Calculated properties

V_Si near the SiO2/Si(001) interface, model 3, site with 4 bonded Si neighbours, 2.0 Å into Si from interface 2; HSE06 (remark: one site in one model; one charge is only metastable; a nearby site is lower; a lower state of another sort isn't counted; this method missed its lab check); trap energy E_T − E_V for the +2/+1 transition, referenced to the Si valence band: -0.25 eV; depth of the (+2/+1) transition level below the Si conduction band edge: 1.38 eV; (+2/+1) charge transition level above the VBM of amorphous SiO2: 3.90 eV; separation between the amorphous SiO2 conduction-band edge and the +2/+1 trap level, E_C − E_t: 3.58 eV
near-interface V_O in a HfO2/SiO2/Si(001) heterostructure, Hf-coordinated site (CN = 3) in a-HfO2, d = 3.5 Å from interface 2, the first SiO2/HfO2 junction; r2SCAN (remark: one site in one model; one charge is only metastable; the defect moves or rebonds away from this site; a nearby site is lower; a lower state of another sort isn't counted; a lower structure may be missing; the same calculation in HSE06 missed its lab check); trap energy E_T − E_V for the +2/+1 transition, referenced to the Si valence band: 2.15 eV
interstitial H near the interface of Si3N4 on Si(001), 0.3 Å into the Si from interface 2, bonded to 1 N at charge +1, bonded to 1 Si at charge -1; r2SCAN (remark: one site in one model; the same calculation in HSE06 missed its lab check); trap energy E_T − E_V for the +1/-1 transition, referenced to the Si valence band: 0.27 eV